Task: estimate the DFT-LDA result for VTaZrHfTe8 (P2/m, No. 10) (remark: doubtful: it includes the strain energy of another functional's geometry).
Answer: mixing energy relative to HfZrTa2Te8 and HfZrV2Te8 in the P2/m structure 1.322 meV atom⁻¹